First-principles data

two-step thermal ALD of Mo on Mo(110), with a MoF6 dose followed by a 1,3-cyclohexadiene dose (doses: 10 Pa for 2 s then 100 Pa for 10 s, with 5 s purges, chd: 1,3-cyclohexadiene) was studied in a mean-field microkinetic model on optB88-vdW//rev-vdW-DF2 (worse than guessing on published processes) (remark: this model missed its lab check; no growth of Mo, with solid MoF3 favoured; that may be false, as this functional puts deposition too far uphill), where its net growth per cycle of molybdenum at a deposition temperature of 100 °C equals 0.00 atoms/nm², its net growth per cycle of molybdenum at a deposition temperature of 200 °C equals 0.00 atoms/nm², its net growth per cycle of molybdenum at a deposition temperature of 300 °C equals 0.00 atoms/nm² and its net growth per cycle of molybdenum at a deposition temperature of 400 °C equals 0.00 atoms/nm².